Task: estimate the r²SCAN result for an O atom (bonded to 2 In and 1 Ga; 3.09 Å from the defect) at an O vacancy (charge 0; the missing O was bonded to 1 In, 1 Ga and 2 Zn; nearest metals Ga at 1.6 Å, Zn at 1.8 Å, In at 2.2 Å, Zn at 2.6 Å and Ga at 3.5 Å) in low-density amorphous structure of InGaZnO4 at 5.53 grams per cubic centimetre (remark: such values missed their lab check; a learned potential made the glass).
Answer: ¹⁷O NMR quadrupolar coupling parameter C_Q 3.37 MHz and EFG tensor asymmetry 0.28

Q: What does r2SCAN+rVV10 give for the 180° domain wall on (31-40) in wurtzite SiC (an IDB* with a kink every 3½ cells, whose step moves those kinks) (remark: not checked against measurements)?
A: The areal energy density of the domain wall is 530.5 mJ/m², the Ea for one-step motion of the whole domain wall, per unit area is 281.3 mJ/m², the depinning field for rigid motion of the whole domain wall at 0 K is 37 MV/cm and the polarization change from one side of the DW to the other is 382.8 μC cm⁻².

Q: What does transition-state theory on rev-vdW-DF2//r2SCAN+rVV10 give for the reaction SiMe(NMe2)3 → SiC7H21N3(H)* (in which the surface's O-H bond parts, with what it took from the surface in brackets; SiMe(NMe2)3 = tris(dimethylamino)(methyl)silane) on OH-terminated amorphous SiO2 (4.1 OH nm⁻²) (1.45 nm² cell, gas at 10 Pa) (remark: this method missed its lab check on sticking probabilities; one patch of a glass that a learned potential made; the adsorbed and transition states count from slightly different forms of the surface; the product can fall back, so it assumes a further step that takes 1 s; the reference surface relaxed to a lower form; the slab has a lower form)?
A: The log10 of the site-normalized net reaction rate in s⁻¹ at 150 °C, with competing channels neglected is -0.4, the log10 of the site-normalized net reaction rate in s⁻¹ at 250 °C, with competing channels neglected is -3.3, the log10 of the site-normalized net reaction rate in s⁻¹ at 350 °C, with competing channels neglected is -5.2 and the log10 of the site-normalized net reaction rate in s⁻¹ at 450 °C, with competing channels neglected is -6.6.

Task: estimate the r2SCAN with semicore states result for an In atom (bonded to 5 O at 2.08 to 2.27 Å) in amorphous 1:2:1 indium-gallium-zinc oxide (defect-free, quenched sample 1) (remark: such values missed their lab check, which had only other elements; a learned potential made the glass).
Answer: ¹¹⁵In nuclear quadrupole coupling constant (C_Q) -182 MHz

Q: What does RPBE ΔSCF on r2SCAN+rVV10 geometries give for an N atom (bonded to 3 Ir of the surface) of adsorbed atomic N on clean Ir(111) surface (coverage 0.98 per nm²) (remark: not checked against measurements)?
A: The N 1s chemical shift from nitrogen bonded to 3 H in the free NH3 molecule, vacuum-referenced by adding the adsorbate-free surface's work function is -2.60 eV.

Q: What does harmonic transition-state theory on RPBE//rev-vdW-DF2 give for the reaction SiH3SiH* → SiH3* + SiH* on Si/Ti-terminated C54-TiSi2(131) (axes a < b < c) (remark: an adsorbate has partly split)?
A: The log10 of the forward rate coefficient in s⁻¹ at 200 °C is 11.4, the log10 of the forward rate coefficient in s⁻¹ at 300 °C is 11.6 and the log10 of the forward rate coefficient in s⁻¹ at 400 °C is 11.8.

Q: What does r²SCAN give for CuBe (Pm-3m) (remark: not checked against measurements)?
A: The PDOS_Cu-s(EF)/ΣPDOS(EF) is 14 %, the Cu p contribution to the projected density of states at the Fermi level is 19 %, the Cu d-orbital share of the PDOS at EF is 22 %, the PDOS_Be-s(EF)/ΣPDOS(EF) is 14 % and the Be p contribution to the projected density of states at the Fermi level is 32 %.

Task: estimate the r2SCAN + harmonic transition-state theory result for F(i) diffusion in molybdenum (Mo) (Im-3m, cubic) (remark: not checked against measurements; most of the impurity would be trapped at vacancies, so a measured diffusivity would be lower).
Answer: log₁₀[D(100 °C)/(m² s⁻¹)] -9.6, log₁₀[D(400 °C)/(m² s⁻¹)] -8.5, log₁₀[D(800 °C)/(m² s⁻¹)] -7.9, effective activation energy of diffusivity, −kB d(ln D)/d(1/T), at 400 °C 0.19 eV and log10 of the diffusion pre-exponential factor D0 (m²/s) at 400 °C -7.0

Q: What does CCSD(T)//PBE0-D3(BJ) give for the gas-phase reaction TeH(SiMe3) → TeH + SiMe3 (remark: spin-orbit coupling is treated only roughly)?
A: The bond dissociation enthalpy at 298 K is 285.5 kJ mol⁻¹.

Q: What does HSE06 (partly with r2SCAN force constants) + T-matrix and Boltzmann transport give for a Co(Al) center in 2H-aluminium nitride (neutral, 4 unpaired electrons, 1e20 defects/cm³, averaged over directions) (remark: the same calculation in r2SCAN missed its lab check; leaves out scattering by the defect's spin or reorientation)?
A: The lattice thermal conductivity κL at 200 K is 271 W/(m K), the lattice thermal conductivity κL at 400 K is 132 W/(m K) and the lattice thermal conductivity κL at 600 K is 90.1 W/(m K).

Q: What does transition-state theory on r2SCAN+rVV10 give for the reaction W(CO)6 → W(CO)5* + CO at a full inhibitor layer of (dimethylamino)trimethylsilane (bound by SiMe3(NMe2) + H* → SiC3H9* + C2H7N; 2.7 per nm²), less one molecule per cell, on OH-terminated amorphous Al2O3 (7.2 OH nm⁻²) (1.11 nm² cell, gas at 10 Pa) (remark: not checked against measurements; one patch of a glass that a learned potential made; the slab has a lower form; with estimated vibrations)?
A: The Arrhenius activation energy Ea with the adsorbed state as initial state, T = 250 °C is 1.44 eV, the base-10 logarithm of the Arrhenius A factor for reaction from the adsorbed precursor state in s⁻¹ at 250 °C is 11.2, the log k (base 10, k in s⁻¹) for the surface reaction from the adsorbed state at 250 °C is -2.7, the common logarithm of the rate coefficient for the reverse process (per second) at 250 °C is 2.8 and the log10 of the probability of reaction per gas-surface collision at 250 °C is -13.6.

Task: estimate the PBEsol result for Ni7Ca3B2 (R-3m, rhombohedral) (r2SCAN structure).
Answer: ρλ along the a axis at constant λ 48.0 ×10⁻¹⁶ Ω m², product of bulk resistivity and electron mean free path for current along c, with constant mean free path 23.0 ×10⁻¹⁶ Ω m² and resistivity scaling figure of merit ρλ (constant-λ approximation, from orientation-averaged σ) 35.2 ×10⁻¹⁶ Ω m²

Q: What does HSE06-D3(BJ)//r2SCAN+rVV10 give for the reaction Al* + F* + H(Me2amd)(g) → Al(Me2amd)* + HF(g) (Me2amd = N,N'-dimethylacetamidinate) at a top Al atom (originally bonded to 5 F) on amorphous AlF3 (1.39 nm² cell) (remark: not checked against measurements; one site of one small amorphous model)?
A: The reaction energy of ligand uptake is -0.06 eV.

Task: estimate the HSE06 on r2SCAN geometries result for an H atom (neighbours In at 1.70 Å (which has 4 O), In at 2.28 Å (3 O); nearest O at 2.50 and 2.61 Å) at an O vacancy holding one H (charge -1; as H on metal; the missing O was bonded to 4 In; nearest metals In at 1.9 Å, In at 2.1 Å, In at 2.3 Å, In at 2.6 Å and Zn at 3.1 Å) in amorphous indium-zinc oxide (1:1 In:Zn) (remark: such values missed their lab check, which had only other elements; a learned potential made the glass; it may ionize in a larger cell; metals trap two of the electrons, and in HSE06 such forms are almost never as stable as charge +1).
Answer: ²H quadrupolar coupling constant (C_Q) 0.069 MHz and EFG tensor asymmetry 0.09

Task: estimate the LAK on r2SCAN geometries result for beta-Ga2O3 (C2/m) containing 1.6×10²¹ silicon atoms per cubic centimeter in place of 4.17% of its gallium atoms (periodic array of neutral dopants, site beside 4 O, at the undoped r2SCAN lattice, site symmetry m, no spin-orbit coupling) (remark: the same calculation in HSE06 missed its lab check).
Answer: theoretical carrier-induced bandgap shift at matched electron density (undoped host, uniform neutralising background) -0.009 eV, shift of the absorption edge to higher energy in the dopant-free host with the same number of extra electrons in jellium 1.345 eV, optical mass m_opt with the donors replaced by host atoms and jellium at the same free-electron count 0.482 m₀ and unscreened plasma frequency of the undoped host with the same number of electrons in a jellium background 2.13 eV

Q: What does transition-state theory on rev-vdW-DF2//r2SCAN+rVV10 give for the reaction MoOCl4 → MoOCl3* + Cl* at a full inhibitor layer of butanal (bound by butanal → C4H7O* + ½ H2; 4.0 per nm²) on clean W(110) surface (1.48 nm² cell, gas at 10 Pa) (remark: not checked against measurements; a product has no bond to the surface, and might desorb; from a constrained structure, not a true saddle; the adsorbed precursor is ionized, so this holds only at about one per cell; the inhibitors move aside, over an unknown barrier; the product can fall back, so it assumes a further step that takes 1 s; the top may be a constrained point on the way into the layer; with estimated vibrations)?
A: The log10 of the site-normalized net reaction rate in s⁻¹ at 250 °C, with competing channels neglected is -1.8, the log10 of the site-normalized net reaction rate in s⁻¹ at 400 °C, with competing channels neglected is -4.6 and the log10 of the site-normalized net reaction rate in s⁻¹ at 550 °C, with competing channels neglected is -6.3.

Task: estimate the r2SCAN+rVV10 result for the reaction H(g) + Cl* → HCl(g) (abstraction by a radical) at a surface C atom on otherwise H-terminated diamond (111) surface (a neighbouring C bears H, 0.88 nm² cell) (remark: this method missed its lab check on barriers; no saddle was found).
Answer: energy barrier measured from the start of the path 0.00 eV and Ea,overall incl. desorption (largest energy increase from any state to a later one) 0.19 eV

Task: estimate the PBE0-D3(BJ) result for the gas-phase reaction TiEt4 → TiEt3 + Et.
Answer: interatomic distance from titanium to the carbon atom of the leaving ligand in the reactant 2.074 angstrom, Wiberg-Mayer bond order to the leaving group (total) 0.85, compliance-based force constant of the bond that breaks 188 N/m, sum of Bader atomic charges over the leaving ligand in the reactant -0.48 e and vertical electronic dissociation energy (unrelaxed fragments) 297 kJ mol⁻¹

Q: What does HSE06 give for B2 RuSc (Pm-3m, cubic) (remark: not checked against measurements)?
A: The ρ₀ × λ, isotropic constant electron mean free path is 7.26 ×10⁻¹⁶ Ω m².

Task: estimate the PBEsol result for tetragonal (P42/nmc) ZrO2 (clamped to the polar phase's (011) plane at 0% biaxial strain, in its own lowest orientation) (remark: not checked against measurements).
Answer: minimum pseudocubic lattice parameter 5.061 angstrom, intermediate-length cell edge in the pseudocubic setting 5.061 angstrom and longest edge of the pseudocubic cell 5.257 angstrom

Q: What does PBE0-D3(BJ) on r2SCAN+rVV10 geometries give for the reaction Si-N + H2 → Si-H + H-N of one molecule with one Si-N bond in hydrogenated amorphous silicon carbonitride (SiCN:H) with 39% H (modelled as Si36N22C28H54) (at one 1.77 Å bond picked as typical, with the attacked Si bonded to 1 N and 3 C, and the leaving N to 3 Si at angles of 113° and 119° to the bond) (remark: the same calculation in r2SCAN+rVV10 missed its lab check on reaction energies; the glass is a bond-switching model)?
A: The overall reaction energy from the free gas molecule and guest-free glass to the product (negative if downhill) is 1.18 eV.

Task: estimate the r2SCAN-D4//ωB97X-D3(BJ) result for gas-phase dissociative attachment (e + Al(NCO)3 → NCO + Al(NCO)2⁻) (remark: not checked against measurements).
Answer: thermochemical threshold at 0 K 2.99 eV

Q: What does r²SCAN give for Ti at the Ru/TiN coincidence phase boundary, (0001) plane of Ru against the N-terminated (111) plane of TiN (substituting on the most compressed Ru site, one solute atom per 1.01 nm², matched at 16:13 surface cells, rotated by 13.9°, TiN strained by 0.3% and 0.3%) (remark: not checked against measurements; an idealized interface, with no sites tried inside the TiN)?
A: The energy of the segregated solute minus that of the solute on a substitutional site in bulk Ru is -1.96 eV.

Q: What does ωB97M-V//ωB97X-D3(BJ) give for the gas-phase reaction SeO2Br⁻ → SeOBr⁻ + O (remark: not checked against measurements; a ground state's spin is unsure)?
A: The ΔE_diss(0 K) is 4.58 eV.

Task: estimate the HSE06 result for a Fe(i)-H(i) pair in diamond cubic elemental silicon (charge +2, spin 3/2, about Cs symmetry, nucleus: Si with 4 Si at 2.34 to 2.36 Å, 4.54 Å from the atom with the most spin) (remark: the isotropic part lacks core polarization).
Answer: ²⁹Si isotropic hyperfine coupling constant -2.57 MHz and anisotropic HF interaction constant b for ²⁹Si (defined by A∥ = a + 2b) -0.58 MHz

Task: estimate the RPBE result for Ti-for-Al substitution at the Σ5 (310)[001] STGB of θ-CuAl2 (one solute atom per 0.91 nm²) (remark: not checked against measurements).
Answer: free-surface minus interface segregation energy per solute atom (Rice-Wang, negative = embrittling), with the most stable site on either fracture surface 0.41 eV

Q: What does ωB97M-V without VV10//ωB97X-D3(BJ) give for gaseous Ir(SiH3) (name: (silyl)iridium) (remark: not checked against measurements)?
A: The mean electronic polarisability at zero frequency is 10.5 Å^3.

Q: What does ωB97M-V//ωB97X-D3(BJ) give for the gas-phase dissociative ionization e⁻ + BMe2(OH2) → BMe(OH2) + CH3⁺ + 2 e⁻ (remark: not checked against measurements; a ligand is only loosely held, with no true bond)?
A: The thermochemical threshold at 0 K is 12.87 eV.

Q: What does ωB97M-V//ωB97X-D3(BJ) give for F loss from IrF(CO)⁺ to give Ir(CO)⁺ in the gas phase (remark: not checked against measurements)?
A: The ΔE_diss(0 K) is 3.04 eV.

Q: What does ωB97M-V with measured sublimation enthalpies and rev-vdW-DF2's formation energy of the solid give for the reaction Ni(iPr-dad)2(g) + 2 SiH3CH3(g) → NiSi2(s) + iPr-dad(g) + 5/3 CH3CHCH2(g) + CH2CCH2(g) + 2 HCN(g) + 6 H2(g) (iPr-dad: 1,4-diisopropyl-1,4-diazabutadiene) (remark: this method missed its lab check)?
A: The heat of reaction at 298 K (ΔH) is 5.00 eV.

Q: What does ωB97X-D3(BJ) give for gaseous LiCp⁺ (doublet, cation of: (cyclopentadienyl)lithium)?
A: The shortest Li–C bond length (central atom to ligand) is 2.272 angstrom and the center-to-ligand d_max(Li–C) is 2.293 angstrom.

Q: What does r²SCAN give for a Ga atom (bonded to 4 O; 3.87 Å from the defect) at an O vacancy holding one H (charge -1; as H on metal; the missing O was bonded to 3 Ga; nearest metals Ga at 1.4 Å, In at 2.1 Å, Zn at 2.4 Å, Ga at 3.3 Å and Ga at 3.4 Å) in amorphous 1:3:2 indium-gallium-zinc oxide (remark: such values missed their lab check; a learned potential made the glass; metals trap two of the electrons, and in HSE06 such forms are almost never as stable as charge +1)?
A: The nuclear quadrupole coupling constant C_Q of ⁷¹Ga is 10.9 MHz and the EFG tensor asymmetry is 0.71.